Computed values

gaseous MoCp(OMe)2 (name: (cyclopentadienyl)dimethoxomolybdenum) was studied in G0W0@ωB97X-D3(BJ)//ωB97X-D3(BJ) (remark: not checked against measurements), where its binding energy of occupied level 1, counted from the highest, with levels of like energy grouped equals 6.1 eV, its binding energy of occupied level 2, counted from the highest, with levels of like energy grouped equals 6.2 eV, its binding energy of occupied level 3, counted from the highest, with levels of like energy grouped equals 6.5 eV, its binding energy of occupied level 4, counted from the highest, with levels of like energy grouped equals 9.5 eV, its binding energy of occupied level 5, counted from the highest, with levels of like energy grouped equals 9.7 eV and its binding energy of occupied level 6, counted from the highest, with levels of like energy grouped equals 9.9 eV.
Within G0W0@ωB97X-D3(BJ)//ωB97X-D3(BJ), gaseous HfCp2(NH2) (name: amidobis(cyclopentadienyl)hafnium) (remark: not checked against measurements) is found to have a binding energy of occupied level 1, counted from the highest, with levels of like energy grouped of 5.2 eV, a binding energy of occupied level 2, counted from the highest, with levels of like energy grouped of 8.7 eV, a binding energy of occupied level 3, counted from the highest, with levels of like energy grouped of 8.8 eV, a binding energy of occupied level 4, counted from the highest, with levels of like energy grouped of 9.0 eV, a binding energy of occupied level 5, counted from the highest, with levels of like energy grouped of 9.2 eV and a binding energy of occupied level 6, counted from the highest, with levels of like energy grouped of 11.8 eV.
gaseous NbO (name: niobium monoxide) was studied in G0W0@ωB97X-D3(BJ)//ωB97X-D3(BJ) (remark: not checked against measurements), where its binding energy of occupied level 1, counted from the highest, with levels of like energy grouped equals 7.3 eV, its binding energy of occupied level 2, counted from the highest, with levels of like energy grouped equals 7.7 eV, its binding energy of occupied level 3, counted from the highest, with levels of like energy grouped equals 12.2 eV, its binding energy of occupied level 4, counted from the highest, with levels of like energy grouped equals 12.2 eV, its binding energy of occupied level 5, counted from the highest, with levels of like energy grouped equals 26.7 eV and its binding energy of occupied level 6, counted from the highest, with levels of like energy grouped equals 39.1 eV.
Within G0W0@ωB97X-D3(BJ)//ωB97X-D3(BJ), gaseous Se(SiH3)2 (name: bis(silyl)selenium) is found to have a binding energy of occupied level 1, counted from the highest, with levels of like energy grouped of 9.3 eV, a binding energy of occupied level 2, counted from the highest, with levels of like energy grouped of 11.0 eV, a binding energy of occupied level 3, counted from the highest, with levels of like energy grouped of 11.5 eV, a binding energy of occupied level 4, counted from the highest, with levels of like energy grouped of 12.8 eV, a binding energy of occupied level 5, counted from the highest, with levels of like energy grouped of 13.4 eV and a binding energy of occupied level 6, counted from the highest, with levels of like energy grouped of 17.6 eV.
Within G0W0@ωB97X-D3(BJ)//ωB97X-D3(BJ), gaseous As(OH) (name: hydroxoarsenic) (remark: not checked against measurements) is found to have a binding energy of occupied level 1, counted from the highest, with levels of like energy grouped of 8.6 eV, a binding energy of occupied level 2, counted from the highest, with levels of like energy grouped of 9.1 eV, a binding energy of occupied level 3, counted from the highest, with levels of like energy grouped of 12.4 eV, a binding energy of occupied level 4, counted from the highest, with levels of like energy grouped of 12.4 eV, a binding energy of occupied level 5, counted from the highest, with levels of like energy grouped of 13.3 eV and a binding energy of occupied level 6, counted from the highest, with levels of like energy grouped of 15.3 eV.
Within G0W0@ωB97X-D3(BJ)//ωB97X-D3(BJ), gaseous IrMe(CO)2 (name: dicarbonyl(methyl)iridium) (remark: not checked against measurements) is found to have a binding energy of occupied level 1, counted from the highest, with levels of like energy grouped of 8.5 eV, a binding energy of occupied level 2, counted from the highest, with levels of like energy grouped of 9.2 eV, a binding energy of occupied level 3, counted from the highest, with levels of like energy grouped of 9.9 eV, a binding energy of occupied level 4, counted from the highest, with levels of like energy grouped of 10.2 eV, a binding energy of occupied level 5, counted from the highest, with levels of like energy grouped of 10.6 eV and a binding energy of occupied level 6, counted from the highest, with levels of like energy grouped of 13.9 eV.
Within G0W0@ωB97X-D3(BJ)//ωB97X-D3(BJ), gaseous InEt2Cl (name: chlorodiethylindium) is found to have a binding energy of occupied level 1, counted from the highest, with levels of like energy grouped of 9.3 eV.
gaseous PH2(SiH3) (name: (silyl)phosphine) was studied in G0W0@ωB97X-D3(BJ)//ωB97X-D3(BJ), where its binding energy of occupied level 1, counted from the highest, with levels of like energy grouped equals 10.0 eV, its binding energy of occupied level 2, counted from the highest, with levels of like energy grouped equals 11.8 eV, its binding energy of occupied level 3, counted from the highest, with levels of like energy grouped equals 12.6 eV, its binding energy of occupied level 4, counted from the highest, with levels of like energy grouped equals 13.1 eV, its binding energy of occupied level 5, counted from the highest, with levels of like energy grouped equals 14.0 eV and its binding energy of occupied level 6, counted from the highest, with levels of like energy grouped equals 17.7 eV.
gaseous Nb(CF3)Cl4 (name: tetrachloro(trifluoromethyl)niobium) was studied in G0W0@ωB97X-D3(BJ)//ωB97X-D3(BJ) (remark: not checked against measurements), where its binding energy of occupied level 1, counted from the highest, with levels of like energy grouped equals 11.1 eV, its binding energy of occupied level 2, counted from the highest, with levels of like energy grouped equals 11.9 eV, its binding energy of occupied level 3, counted from the highest, with levels of like energy grouped equals 12.2 eV, its binding energy of occupied level 4, counted from the highest, with levels of like energy grouped equals 12.5 eV, its binding energy of occupied level 5, counted from the highest, with levels of like energy grouped equals 12.9 eV and its binding energy of occupied level 6, counted from the highest, with levels of like energy grouped equals 13.0 eV.
Within G0W0@ωB97X-D3(BJ)//ωB97X-D3(BJ), gaseous PtCl2(CO)2 (name: dicarbonyldichloroplatinum) (remark: not checked against measurements) is found to have a binding energy of occupied level 1, counted from the highest, with levels of like energy grouped of 10.3 eV, a binding energy of occupied level 2, counted from the highest, with levels of like energy grouped of 10.5 eV, a binding energy of occupied level 3, counted from the highest, with levels of like energy grouped of 10.6 eV, a binding energy of occupied level 4, counted from the highest, with levels of like energy grouped of 10.8 eV, a binding energy of occupied level 5, counted from the highest, with levels of like energy grouped of 11.2 eV and a binding energy of occupied level 6, counted from the highest, with levels of like energy grouped of 12.6 eV.
gaseous WF2(OH) (name: difluoro(hydroxo)tungsten) was studied in G0W0@ωB97X-D3(BJ)//ωB97X-D3(BJ) (remark: not checked against measurements; a ground state's spin is unsure), where its binding energy of occupied level 1, counted from the highest, with levels of like energy grouped equals 8.5 eV, its binding energy of occupied level 2, counted from the highest, with levels of like energy grouped equals 9.5 eV, its binding energy of occupied level 3, counted from the highest, with levels of like energy grouped equals 13.0 eV, its binding energy of occupied level 4, counted from the highest, with levels of like energy grouped equals 13.4 eV, its binding energy of occupied level 5, counted from the highest, with levels of like energy grouped equals 13.8 eV and its binding energy of occupied level 6, counted from the highest, with levels of like energy grouped equals 14.8 eV.
gaseous BCl3(NCMe) (name: (acetonitrile)trichloroboron) was studied in G0W0@ωB97X-D3(BJ)//ωB97X-D3(BJ), where its binding energy of occupied level 1, counted from the highest, with levels of like energy grouped equals 10.3 eV, its binding energy of occupied level 2, counted from the highest, with levels of like energy grouped equals 10.7 eV, its binding energy of occupied level 3, counted from the highest, with levels of like energy grouped equals 11.3 eV, its binding energy of occupied level 4, counted from the highest, with levels of like energy grouped equals 11.4 eV, its binding energy of occupied level 5, counted from the highest, with levels of like energy grouped equals 13.5 eV and its binding energy of occupied level 6, counted from the highest, with levels of like energy grouped equals 15.3 eV.
gaseous Mg(SH) (name: (sulfanyl)magnesium) was studied in G0W0@ωB97X-D3(BJ)//ωB97X-D3(BJ) (remark: not checked against measurements), where its binding energy of occupied level 1, counted from the highest, with levels of like energy grouped equals 7.5 eV, its binding energy of occupied level 2, counted from the highest, with levels of like energy grouped equals 9.2 eV, its binding energy of occupied level 3, counted from the highest, with levels of like energy grouped equals 10.2 eV, its binding energy of occupied level 4, counted from the highest, with levels of like energy grouped equals 10.7 eV, its binding energy of occupied level 5, counted from the highest, with levels of like energy grouped equals 13.3 eV and its binding energy of occupied level 6, counted from the highest, with levels of like energy grouped equals 21.3 eV.
Within G0W0@ωB97X-D3(BJ)//ωB97X-D3(BJ), gaseous W(CO)5(NCMe) (name: (acetonitrile)pentacarbonyltungsten) (remark: not checked against measurements) is found to have a binding energy of occupied level 1, counted from the highest, with levels of like energy grouped of 7.2 eV, a binding energy of occupied level 2, counted from the highest, with levels of like energy grouped of 7.6 eV, a binding energy of occupied level 3, counted from the highest, with levels of like energy grouped of 13.3 eV, a binding energy of occupied level 4, counted from the highest, with levels of like energy grouped of 13.6 eV, a binding energy of occupied level 5, counted from the highest, with levels of like energy grouped of 13.8 eV and a binding energy of occupied level 6, counted from the highest, with levels of like energy grouped of 14.4 eV.
Within G0W0@ωB97X-D3(BJ)//ωB97X-D3(BJ), gaseous Mo(CO)5(thf) (name: pentacarbonyl(tetrahydrofuran)molybdenum) (remark: not checked against measurements) is found to have a binding energy of occupied level 1, counted from the highest, with levels of like energy grouped of 7.3 eV, a binding energy of occupied level 2, counted from the highest, with levels of like energy grouped of 7.7 eV, a binding energy of occupied level 3, counted from the highest, with levels of like energy grouped of 11.2 eV, a binding energy of occupied level 4, counted from the highest, with levels of like energy grouped of 12.9 eV, a binding energy of occupied level 5, counted from the highest, with levels of like energy grouped of 13.1 eV and a binding energy of occupied level 6, counted from the highest, with levels of like energy grouped of 13.2 eV.
gaseous YCl3(PH3) (name: trichloro(phosphine)yttrium) was studied in G0W0@ωB97X-D3(BJ)//ωB97X-D3(BJ) (remark: not checked against measurements), where its binding energy of occupied level 1, counted from the highest, with levels of like energy grouped equals 11.2 eV, its binding energy of occupied level 2, counted from the highest, with levels of like energy grouped equals 11.5 eV, its binding energy of occupied level 3, counted from the highest, with levels of like energy grouped equals 12.0 eV, its binding energy of occupied level 4, counted from the highest, with levels of like energy grouped equals 12.3 eV, its binding energy of occupied level 5, counted from the highest, with levels of like energy grouped equals 12.8 eV and its binding energy of occupied level 6, counted from the highest, with levels of like energy grouped equals 15.7 eV.